First-principles data

cobalt aluminum silicide (Co2AlSi2) in P-3m1, (10-10) facet, treated as non-magnetic | r2SCAN meta-GGA | surface formation energy 1.94 J m-2
AcInBiSb in P21/m, (110) surface | r2SCAN meta-GGA | surface formation energy 0.57 J m-2
L12 LiAl3, (110) facet | r2SCAN meta-GGA | surface formation energy 0.94 J m-2
rhodium hydride (Rh2H3) in R-3c, (10-14) facet | r2SCAN meta-GGA | surface formation energy 1.03 J m-2
As1 Hg1 P1 in Pna2_1, (110) facet | r2SCAN meta-GGA | surface formation energy 0.28 J m-2
HgIn intermetallic in R-3m, (01-12) facet | r²SCAN+rVV10 | surface formation energy 0.52 J m-2
Ge2 O6 Te1 in P-31m, (11-22) facet | r²SCAN+rVV10 | surface formation energy 0.85 J m-2
MgCd2ZnAs4 in P21, (100) surface | r2SCAN meta-GGA | surface formation energy 0.57 J m-2
As1 Cd1 P1 in I2_12_12_1, (110) facet | r²SCAN+rVV10 | surface formation energy 0.84 J m-2
Mg2NiGa intermetallic in F-43m, (221) facet, treated as non-magnetic | r2SCAN meta-GGA | surface formation energy 0.78 J m-2
β-NaFeO2-type MgSiN2, (120) facet | r2SCAN meta-GGA | surface formation energy 2.30 J m-2
Sr2LaGeN in Pnma, (100) surface | r2SCAN meta-GGA | surface formation energy 0.70 J m-2
LaRu2Sn2 intermetallic in P4/nmm, (211) facet | r2SCAN meta-GGA | surface formation energy 1.21 J m-2
lithium calcium nickel oxide (LiCa3Ni8O16) in Pm, (30-2) facet | r2SCAN meta-GGA | surface formation energy 1.54 J m-2
Bi2 C1 Ca6 in P4/mmm, (201) facet | r2SCAN meta-GGA (remark: perhaps lowered by a distortion) | surface formation energy 0.75 J m-2
ZnGeTe2 in I-42d, (102) surface | r2SCAN meta-GGA | surface formation energy 0.11 J m-2
(C2H6)(CH4)(HCl)2(PBrF2) in P1, (01-1) facet | r²SCAN+rVV10 (remark: perhaps lowered by a distortion) | surface formation energy 0.07 J m-2
vanadium beryllium silicide (V2BeSi3) in C222_1, (021) facet | r2SCAN meta-GGA | surface formation energy 2.29 J m-2
Be2 K2 O9 Si3 in P2_1/c, (100) facet | r2SCAN meta-GGA | surface formation energy 0.39 J m-2
I5 Nb3 Te3 Ti1 in R3m, (01-18) facet | r²SCAN+rVV10 (remark: may be polar) | surface formation energy 0.47 J m-2
Mg5Ag2Sb4 in I-42m, (102) surface | r2SCAN meta-GGA | surface formation energy 0.50 J m-2
Be2 Si1 Te4 in I-4, (103) facet | r²SCAN+rVV10 (remark: may be polar) | surface formation energy 0.59 J m-2
thallium zinc telluride (Tl2ZnTe2) in Ibam, (120) facet | r2SCAN meta-GGA (remark: perhaps lowered by a distortion) | surface formation energy 0.17 J m-2
mercury cadmium sulfide (Hg2CdS3) in C2, (112) facet | r2SCAN meta-GGA | surface formation energy 0.32 J m-2
As4 O6 S6 in R-3m, (11-26) facet | r²SCAN+rVV10 | surface formation energy 0.16 J m-2
NaPb2LaSnSe5 in P1, (2-10) surface | r2SCAN meta-GGA | surface formation energy 0.29 J m-2
yttrium iron boride (YFeB2) in Pnma, (112) facet | r2SCAN meta-GGA | surface formation energy 1.94 J m-2
Sc3Os3Ge2Si in P-62m, (11-21) surface | r2SCAN meta-GGA | surface formation energy 2.12 J m-2
cadmium manganese oxide (CdMnO3) in Pnma, (001) facet | r²SCAN+U | surface formation energy 1.16 J m-2
six-layer hexagonal BaRuO3, (0001) facet | r2SCAN meta-GGA | surface formation energy 1.29 J m-2
LiMgTi2VC2O3 in R3m, (0001) surface | r2SCAN meta-GGA | surface formation energy 1.17 J m-2
potassium sodium zinc arsenide (K2Na2ZnAs2) in R-3m, (10-11) facet | r²SCAN+rVV10 | surface formation energy 0.26 J m-2